First-principles data

Formula, System, Theory, "d_min(C–Ir), adsorbate C to surface Ir [Å]", Longest C–C bond in the adsorbed species [Å]
EtCpH adsorbed on Ir(100), EtCpH: 1-ethylcyclopentadiene, rev-vdW-DF2, 2.14, 1.54